DFT results

Formula  Space group  System  Theory  Result
Th13O14Te12  P-3m1  -  DFT-HSE06  computed direct band gap 1.95 eV
Ir2Pt3  R-3m  -  DFT-r2SCAN  cell volume per atom 14.9 A^3/atom
ZnBe4Te5  R3m  interstitial H  the study of a defect (r²SCAN, against HSE06's band edges)  energy of formation of the defect with the Fermi energy at the gap centre, in the growth limit that favours it 1.53 eV
Ce4CuO9  Fmmm  -  DFT-r2SCAN  cell volume per atom 13.1 A^3/atom
ThPt3  Pm-3m  neutral Pt monovacancy, Pt-rich  DFT-r2SCAN  defect formation enthalpy ΔHf 1.45 eV
BiRhS  P213  -  r²SCAN+rVV10  shear modulus μ 69 GPa; modulus of elasticity in tension 175 GPa
Zr3SnO7  Pmmn  -  DFT-r2SCAN  shear modulus μ 59 GPa; modulus of elasticity in tension 145 GPa
TiVC2  R-3m  -  DFT-r2SCAN  cell volume per atom 9.5 A^3/atom
Hf6Ga3Ge6SiTe2  I-4m2  -  r²SCAN+rVV10  B0 106 GPa
Y3Ge2Si  Cmcm  -  DFT-r2SCAN  cell volume per atom 22.4 A^3/atom
thallium magnesium fluoride  R-3m  -  r²SCAN+U, scaled to measurement  Eem(Mn²⁺) from r²SCAN+U 2.16 eV
OsPt2Sb2As2Te2  Pca21  -  r²SCAN+rVV10  magnetization M 0.00 μB per atom